DFT results

We ran r2SCAN meta-GGA on interstitial B in Ti2N [P42/mnm] (most stable site, B next to 6 Ti and 2 N) and found that its ħω_min of the three B normal modes (frozen host) is 54 meV, its B vibrational energy ħω (middle of three modes, frozen host lattice) is 77 meV and its highest B vibrational frequency ħω in the rigid-lattice approximation is 99 meV.